Simulation summary

With r2SCAN+rVV10, we obtain for H2O adsorbed on a full inhibitor layer of butanoic acid (bound by nPrCOOH + OH* → C4H7O2* + H2O; 5.0 per nm²) on OH-terminated amorphous HfO2 (6.7 OH nm⁻²) (supercell area of 1.19 nm²) (remark: one patch of a glass that a learned potential made) a change in the cell's dipole moment on adsorption (positive if its positive end points outward) of 0.12 e Å, a zero-point correction to the adsorption energy of 0.12 eV and a harmonic entropy of adsorption (250 °C, 1 bar) of -155 J/(mol K).